Crystal; Case; Functional; Remark; Result
CoCp(CO)2 adsorbed on α-cristobalite SiO2(101) with 2.4 OSiMe3 and 2.4 OH per nm²; coverage 0.61 per nm², intact; RPBE-D3//r2SCAN+rVV10; "not checked against measurements; one of several forms of this termination"; adsorbate binding energy Eb (more negative = stronger binding) -0.53 eV
Si(OEt)4 adsorbed on chlorinated monoclinic HfO2(-111), with 2.3 terminal Cl and 6.9 bridging Cl per nm²; undissociated, 0.76 molecules/nm²; ωB97M-V//r2SCAN+rVV10; not checked against measurements; adsorbate binding energy Eb (more negative = stronger binding) -0.83 eV
SiH3Cl adsorbed on bare α-Al2O3(0001); coverage 0.73 per nm², intact; r2SCAN+rVV10; "not checked against measurements; partly dissociated, with a bond stretched by over 18%; at best metastable, as a reacted form is lower in r2SCAN+rVV10; a bond of the surface opens"; adsorbate binding energy Eb (more negative = stronger binding) -1.66 eV
RuO₂ on Ru(101̄1); -; rev-vdW-DF2; this method missed its lab check; "adsorption energy ΔE_ads (exothermic negative) -6.25 eV; energy of formation from Ru(s), H₂O(g) and H₂(g) -0.22 eV"
NiCp2 adsorbed on bare Si(100), with buckled dimers (p(2×2)); undissociated, 0.85 molecules/nm²; RPBE-D3//r2SCAN+rVV10; "the same calculation in r2SCAN+rVV10 missed its lab check; partly dissociated, with a bond stretched by over 18%"; adsorbate binding energy Eb (more negative = stronger binding) -2.44 eV
hexafluoroacetylacetone (enol) adsorbed on amorphous Si3N4 with 4.3 NH2 and 4.3 NH per nm²; undissociated, 0.86 molecules/nm²; rev-vdW-DF2//r2SCAN+rVV10; "not checked against measurements; one small patch, and a learned potential made the glass; the surface is metastable, as it has a lower form; at best metastable, as a reacted form is lower in r2SCAN+rVV10"; adsorbate binding energy Eb (more negative = stronger binding) -0.62 eV
SiI2 adsorbed on Si-terminated ZrSi2(021) (axes c < a < b); -; RPBE//rev-vdW-DF2; the same calculation in rev-vdW-DF2 missed its lab check; "adsorption energy ΔE_ads (exothermic negative) -1.59 eV; reaction energy to form it from the gases HI, SiH₄ and H₂ -1.62 eV"
HF on Mo(110) with 10.7 preadsorbed F atoms per nm²; in-plane cell area 1.12 nm²; r2SCAN+rVV10//rev-vdW-DF2; "the same calculation in rev-vdW-DF2 missed its lab check on clean surfaces; an adsorbed state may be short-lived; the layer has a lower arrangement that the search missed"; "adsorption energy ΔE_ads (exothermic negative) -0.64 eV; adsorption energy relative to that on the clean surface (positive = destabilized) -0.23 eV"
HNMe2 adsorbed on hydroxylated wurtzite ZnO(10-10), with 3.0 terminal OH, 3.0 bridging OH and 3.0 H2O per nm²; coverage 0.75 per nm², intact; ωB97M-V//r2SCAN+rVV10; not checked against measurements; adsorbate binding energy Eb (more negative = stronger binding) -0.65 eV
C₂H₆ on a fluorinated rutile TiO₂(110) slab with 5.2 terminal and 5.2 bridging F per square nanometre; undissociated, 0.87 molecules/nm²; r2SCAN+rVV10; "not checked against measurements; depends on the slab's thickness; the surface is metastable, as it has a lower form"; adsorbate binding energy Eb (more negative = stronger binding) -0.21 eV
SiMe3(NMe2) adsorbed on hydroxylated monoclinic ZrO2(-111), with 4.5 bridging OH per nm²; undissociated, 0.75 molecules/nm²; r2SCAN+rVV10; "not checked against measurements; a bond of the surface opens"; adsorbate binding energy Eb (more negative = stronger binding) -0.97 eV
AsH₃ adsorbed on TiN(111) terminated by a complete O layer on the sites of the next N layer; undissociated, 1.08 molecules/nm²; vdW-DF2; "not checked against measurements; an idealized termination"; adsorbate binding energy Eb (more negative = stronger binding) -0.23 eV
SiCl₂ on Ir(111); -; rev-vdW-DF2; this method missed its lab check; "adsorption energy ΔE_ads (exothermic negative) -3.54 eV; reaction energy to form it from the gases HCl, SiH₄ and H₂ -3.74 eV"